Calculated properties

formula; symmetry; case; method; remark; result
reactant complex of the gas-phase ligand exchange Cu(dmap)2 + SiH2Cl2 → Cu(dmap)Cl + SiH2ClOCH(CH2N(CH3)2)(CH3); -; "doublet; dmap: 1-dimethylamino-2-propoxide"; PW6B95-D3(BJ)//ωB97X-D3(BJ); not checked against measurements; H − H(separated reactants) at 298 K -69.0 kJ/mol
gas-phase dissociative ionization e⁻ + Ta(NEt)Cl3 → Ta(NEt)Cl2 + Cl⁺ + 2 e⁻; -; -; ωB97M-V//ωB97X-D3(BJ); not checked against measurements; thermodynamic threshold (T = 0 K) 17.86 eV
amorphous InGaZnO4 of low density (5.53 g/cm³); -; "O atom (of a hydroxyl; neighbours In at 2.19 Å (which has 6 O), In at 2.20 Å (6 O); H at 0.965 Å; 0.97 Å from the defect) at interstitial H (charge +1; as a hydroxyl; nearest metals In at 2.7 Å, In at 2.7 Å, Ga at 2.9 Å, In at 3.6 Å and Ga at 4.0 Å)"; LAK ΔSCF on r2SCAN geometries; "a learned potential made the glass; without the cell's charged background, about 0.2 eV higher per unit of positive charge"; O 1s core-level shift (CLS) from the mean O binding energy in the pristine film 1.20 eV
bulk diffusion of S in fcc Rh; -; -; RPBE; the same calculation in r2SCAN missed its lab check; "relative energy of substitutional S, referenced to the most stable S state there 0.00 eV; energy of the S_Rh–v_Rh pair above the most favourable S configuration there 1.11 eV; E(S interstitial or interstitialcy) − E(most stable S state there) 0.73 eV"
amorphous In-Ga-Zn oxide (In:Ga:Zn = 2:2:1); -; "O atom (bonded to 2 In and 1 Ga; to 1 In and 2 Ga without the defect; 3.32 Å from the defect) at interstitial H (charge -1; as a hydroxyl; nearest metals Zn at 2.5 Å, In at 2.6 Å, In at 2.6 Å, Zn at 2.9 Å and Ga at 3.0 Å)"; HSE06 on r2SCAN geometries; "such values missed their lab check; a learned potential made the glass; metals trap two of the electrons, and in HSE06 such forms are almost never as stable as charge +1; includes a lasting rearrangement of the glass; the sign means little, as η is near 1"; ¹⁷O NMR quadrupolar coupling parameter C_Q 4.46 MHz
sublimation 1/2 Hf2(NMe2)8(s) → HfC8H24N4(g); -; molecular crystal, space group C2/c, Z = 2 in the primitive cell; rev-vdW-DF2; "this method missed its lab check on differences between like compounds; probably too high, as the crystal has no thermal expansion or disorder; a very soft mode may overstate the entropy and pressure"; entropy change on sublimation at 298 K and 1 bar 294 J/(mol K)
dissociative ionization of gaseous NiO by electron impact to form Ni⁺ + O + 2 e⁻; -; -; B2GP-PLYP-D3(BJ)//ωB97X-D3(BJ); "not checked against measurements; the double hybrid and the other functionals disagree; spin-contaminated"; thermodynamic threshold (T = 0 K) 10.32 eV
the reaction WF2* → WF* + F* on W(110); -; -; harmonic transition-state theory on RPBE//rev-vdW-DF2; -; "log10 of the forward rate coefficient in s⁻¹ at 200 °C 8.1; log10 of the forward rate coefficient in s⁻¹ at 300 °C 9.0; log10 of the forward rate coefficient in s⁻¹ at 400 °C 9.7; log10 of the reverse reaction rate per site in s⁻¹ at unit coverages and 300 °C 8.8"
polar Pca2₁ phase of HfO2 with 6.25 cat.% Gd and compensating vacancies on 1.56% of O sites; -; biaxially strained (+3%) (001) film, one Hf30Gd2O63 special quasi-random supercell, monodomain state, direction 1 the long axis and direction 3 the polar axis, with P measured from fluorite; r2SCAN+rVV10; not checked against measurements; "elastic constant C44 81 GPa; elastic constant C55 39 GPa; elastic constant C66 86 GPa"
MnP-type PdSi; -; -; DFT (r2SCAN); not checked against measurements; "ρ₀λ product along a (constant mean free path approximation) 10.9 ×10⁻¹⁶ Ω m²; resistivity–mean free path product for transport along b, constant-λ approximation 15.3 ×10⁻¹⁶ Ω m²; ρλ along the c axis at constant λ 16.4 ×10⁻¹⁶ Ω m²; directionally averaged resistivity–mean free path product, constant-λ approximation 13.8 ×10⁻¹⁶ Ω m²"
Nb; Im-3m; Ga on Nb's site next to a vacancy of Nb, in the lowest form on its migration path; DFT (r2SCAN); the same calculation in PBEsol missed its lab check; "lowest principal value of the force dipole tensor (positive when it dilates the crystal) -13.4 eV; middle principal value of the elastic dipole tensor P_ij (positive = expands the crystal) -13.4 eV; maximum eigenvalue of the elastic dipole tensor P_ij (positive = expansive) -10.4 eV"
a-Al2O3 (7.2 OH/nm²); -; reaction GeCl4 → GeCl3* + Cl*, 1.11 nm² surface unit cell; r2SCAN+rVV10; "a product has no bond to the surface, and might desorb; one patch of a glass that a learned potential made; the slab has a lower form"; "length of the new Ge-O bond in the product 1.74 Å; length of the new Cl-Al bond in the product 2.15 Å"
polar orthorhombic (Pca21) HfO2 with Mg on 6.25% of the cation sites and compensating vacancies on 3.12% of the O sites; -; (001) film at +2% biaxial strain, one quasi-random Hf30Mg2O62 cell; HSE06 on r2SCAN+rVV10 geometries; not checked against measurements; theoretical energy band gap (counting any defect levels) 5.41 eV
Al–Sn pair (neutral atoms, isolated); -; unrestricted formalism, lowest electronic state obtained; scalar-relativistic CCSD(T); unlike r2SCAN's; N↑ − N↓ at 0.3 Å separation 1
regular Si-Si bond with added F near the interface of nitrided SiO2 on Si(001); -; 1.2 Å on the silicon side of interface no. 1; DFT (r2SCAN); "one site in one model; not checked against measurements"; "fluorine binding energy at ε_F = ε_VBM(Si), taking interstitial F at a depth of 8.7 Å in Si as the reference (positive when binding is favourable) 1.61 eV; binding energy E_B (reference: F interstitial 8.7 Å into the Si, E_F = (E_C + E_V)/2 in Si, positive means bound) 1.61 eV; BE vs. interstitial F at depth 8.7 Å in Si (E_F at Si CB edge, positive = bound) 1.56 eV"
amorphous HfO2 on amorphous InGaZnO4; -; "O atom (bonded to 1 H at 0.99 Å and 3 Hf at 2.13 to 2.67 Å; bonded to the added H; 2.6 Å into the amorphous HfO2 from the interface) at interstitial H (charge +1; 1.7 Å into the amorphous HfO2 from the interface) in a stack"; hybrid DFT (HSE06); one small model of the interface; oxygen partial atomic charge (IAO scheme, ground state) -0.78 e
beta-Si3N4; -; Os_Si, total spin moment of 2 μB in the +2 charge state and 1 μB in the +1 charge state; HISS; "the spin is unsure; such values missed their lab check"; emission linewidth at 0 K for electron capture by the +2 charge state 0.56 eV
short-circuited SrRuO3/PbTiO3/SrRuO3 (001) capacitor with a tetragonal P4mm film and SrO-terminated electrodes; -; 17 cation planes thick, ending in TiO2, cubic perovskite SrRuO3 strained to fit the film, abrupt single-domain model, with Hf in place of all the outermost cations at its top interface, polarized toward the top interface; r2SCAN+rVV10; "not checked against measurements; sensitive to spin; a band edge is near the Fermi level in r2SCAN+rVV10, so carriers may spill into the film"; electric displacement at the centre of the film 56.8 μC/cm²
rutile (TiO2); -; Ru_Ti; DD-RSH-CAM; "less sure for a partly filled d or f shell; a charge may not be stable"; "(3+/2+) defect level above the top of the valence band 0.85 eV; (3+/2+) defect level below the bottom of the conduction band 3.22 eV; (2+/1+) defect level above the top of the valence band 0.88 eV; (2+/1+) defect level below the bottom of the conduction band 3.20 eV"
the gas-phase reaction Si(CH3)3(N(CH3)2) + SiH3NHSiH3 → Si(CH3)3(N(SiH3)2) + HN(CH3)2; -; "second reactant: a molecular model of an imide bridge; surface modeled: silicon nitride"; transition-state theory with Eckart tunneling on PBE0-D3(BJ)//ωB97X-D3(BJ); not checked against measurements; "log10(k_∞/cm³ molecule⁻¹ s⁻¹) at 100 °C -31.3; log10(k_∞/cm³ molecule⁻¹ s⁻¹) at 200 °C -28.2; log10(k_∞/cm³ molecule⁻¹ s⁻¹) at 300 °C -26.2; log10(k_∞/cm³ molecule⁻¹ s⁻¹) at 400 °C -24.8"
an O vacancy with added 2 F near the interface of amorphous Al2O3 on bixbyite In2O3(001); -; 5.2 Å into the amorphous Al2O3 from interface 1; DFT (r2SCAN); "one site in one model; shallow levels aren't counted"; thermodynamically stable charge state for all Fermi levels in the gap of bixbyite In2O3 0.00 e
wurtzite CdS; P63mc; As on S's site, in the growth that favours it most, with chemical potentials relative to the elements of -0.1 eV for As and -1.38 eV for S; r2SCAN+rVV10 with HSE06 band edges; not checked against measurements; "formation energy (charge +3, Fermi level at VBM) 0.27 eV; formation energy (charge +2, Fermi level at VBM) 0.73 eV; formation energy (charge +1, Fermi level at VBM) 0.93 eV; formation energy (charge -1, Fermi level at VBM) 2.36 eV; formation energy with the Fermi level at midgap 1.24 eV"
zinc-blende GaSb; F-43m; -; DFT (r2SCAN); -; diagonal element of the isotropic on-site force-constant matrix of Sb 9.4 eV/Å²
α-Ge; -; S_Ge–Sb_Ge center, at the measured lattice, charge +1, C3v symmetry, local vibrational mode: the only one, 2-fold degenerate; RPBE; -; vibrational wavenumber in the harmonic approximation using a cell with 64 sites and a single k point 304 cm⁻¹